Computed values

Crystal; Symmetry; Theory; Gap slope with pressure [meV/GPa]; Theoretical gap slope with log volume [eV]; Theoretical least direct gap slope with log volume [eV]; Hydrostatic bulk modulus [GPa]
monoclinic Ba1 C1 F1; C2/m, no. 12; r2SCAN meta-GGA; -100; 4.70; 3.82; 47.0